DFT results

Calculations on SrC18 [P-62m, No. 189] with r²SCAN+rVV10 yield an unscreened Drude plasma frequency ħω_p of 4.19 eV, a smallest eigenvalue of the unscreened plasma frequency tensor of 0.14 eV, a lowest bulk plasmon energy of 6.70 eV, a Q_LSP (−ε′/ε″) at 633 nm of 0.38, a solar absorptance of an opaque sample of 51 % and a visible light transmittance of a 10 nm film of 78 %.
Calculations on AgCu3Se3 [R-3] with DFT (r2SCAN) yield a per-atom electron population of the occupied Ag(4d) states of 9.8, an occupied Ag 4d band centre relative to E_F of -3.79 eV, a per-atom electron population of the occupied Cu(3d) states of 9.7, an occupied Cu 3d band centre relative to E_F of -2.52 eV, a per-atom electron population of the occupied Se(4p) states of 4.8 and an occupied Se 4p band centre relative to E_F of -3.46 eV.
Calculations on Ca2RhPdZn [Imm2, No. 44] with DFT (r2SCAN) yield a Ca 3d projected DOS at the Fermi level (states/eV per Ca atom) of 0.22, a Rh 4d projected DOS at the Fermi level (states/eV per Rh atom) of 0.36, a Pd 4d projected DOS at the Fermi level (states/eV per Pd atom) of 0.10 and a Zn 3d projected DOS at the Fermi level (states/eV per Zn atom) of 0.010.
With DFT (r2SCAN), we obtain for Sc3Au4Ga4 [Immm, No. 71] an ε_2 at 3 eV excluding the intraband (Drude) term of 15 and an ε_2 at 5 eV excluding the intraband (Drude) term of 8.3.
Calculations on NbRuIr2 [P4/mmm] with DFT (r2SCAN) yield a V/N of 14.7 Å3/atom.
Calculations on Ba2MgBi2 [Ibam, No. 72] with hybrid DFT (HSE06) yield a calculated band gap of 1.06 eV.
With r²SCAN+rVV10, we obtain for CsZnO [Immm, No. 71] a per-atom electron population of the occupied Cs(5p) states of 5.9, an occupied Cs 5p band centre relative to the VBM of -8.88 eV, a per-atom electron population of the occupied Zn(3d) states of 9.9, an occupied Zn 3d band centre relative to the VBM of -6.13 eV, a per-atom electron population of the occupied O(2p) states of 5.4 and an occupied O 2p band centre relative to the VBM of -2.37 eV.
With DFT (r2SCAN), we obtain for Ba12PdAu6 [R-3] a shortest Ba–Pd bond length of 3.13 Å and a shortest Ba–Au bond length of 3.22 Å.
Calculations on Hf2PdCu3Al2 [P-4m2, No. 115] with DFT (r2SCAN) yield an ε_2 at 0.5 eV excluding the intraband (Drude) term of 38, an ε_2 at 0.75 eV excluding the intraband (Drude) term of 25, an ε_2 at 1 eV excluding the intraband (Drude) term of 26, an ε_2 at 1.25 eV excluding the intraband (Drude) term of 24, an ε_2 at 1.5 eV excluding the intraband (Drude) term of 23 and an ε_2 at 2 eV excluding the intraband (Drude) term of 15.
Calculations on Zr3Ir [I-42m, No. 121] with DFT (r2SCAN) yield an ε_2 at 0.5 eV excluding the intraband (Drude) term of 103, an ε_2 at 0.75 eV excluding the intraband (Drude) term of 67, an ε_2 at 1 eV excluding the intraband (Drude) term of 54, an ε_2 at 1.25 eV excluding the intraband (Drude) term of 45, an ε_2 at 1.5 eV excluding the intraband (Drude) term of 36 and an ε_2 at 2 eV excluding the intraband (Drude) term of 23.
Calculations on Sc5CoPd4 [P4/mmm, No. 123] with DFT (r2SCAN) yield a free-carrier plasma frequency of 5.38 eV, an RMS Fermi velocity of 5.96 ×10⁵ m/s, a ρ_0λ product of 10.7 ×10⁻¹⁶ Ω m², a lowest Drude plasma frequency of 4.33 eV, a maximum Drude plasma frequency of 5.84 eV and a resistivity scaling figure of merit ρλ for the best axis of 9.32 ×10⁻¹⁶ Ω m².
Calculations on RbAg2U2S6 [P-1, No. 2] with r²SCAN+rVV10 yield a shortest Ag–S bond length of 2.47 Å, a shortest U–S bond length of 2.65 Å and a shortest Rb–S bond length of 3.13 Å.
With DFT (r2SCAN), we obtain for Ba2PtAu6Bi [C2/m] an ε_2 at 3 eV excluding the intraband (Drude) term of 8.8 and an ε_2 at 5 eV excluding the intraband (Drude) term of 5.0.
Calculations on CaRuCuGe2 [I-4m2, No. 119] with DFT (r2SCAN) (remark: metallic, and in good metals electrons carry most of the heat) yield an electron thermal conductivity k_e at 300 K (WF law) of 24 W/m-K, a bulk-to-shear modulus ratio of 2.10, a longitudinal acoustic velocity of 4.93 km s⁻¹, a speed of sound (transverse waves) of 2.66 km s⁻¹, a mean sound velocity v_m of 2.97 km s⁻¹, a T_Debye of 340 K and a glass limit of κ_lat of 0.84 W/m-K.
Calculations on Nb2Co7 [Fmmm, No. 69] with DFT (r2SCAN) yield a Nb 4d projected DOS at the Fermi level (states/eV per Nb atom) of 0.79 and a Co 3d projected DOS at the Fermi level (states/eV per Co atom) of 0.95.
Calculations on Ni2CoSi [P21/m, No. 11] with DFT (r2SCAN) yield a magnetic moment at the Co site of 1.24 Bohr magnetons and a magnetic moment at the Si site of -0.03 Bohr magnetons.